Calculated properties

Rh3KTe3 (No. 157) by r²SCAN+rVV10 => theoretical band-gap energy 0.00 eV
B3O4Cl (No. 43) by PBE => theoretical band-gap energy 5.23 eV
monoclinic NiP2 (No. 15) by HSE06 => theoretical band-gap energy 1.21 eV [measured: optical gap 0.73 eV (298 K)]
SiO2 (Pn-3m) by r²SCAN0 => theoretical band-gap energy 8.45 eV [measured: SiO2 (phase not stated): band gap 9.0 eV (300 K)]
AlLiO2 (No. 122) by HSE06 => theoretical band-gap energy 6.97 eV
CuTeSeBr (No. 14) by HSE06 => theoretical band-gap energy 1.21 eV
IrAsI (No. 164) by HSE06 => theoretical band-gap energy 1.07 eV
Cr2MgLi2O5 (No. 5) by r²SCAN+U => theoretical band-gap energy 3.34 eV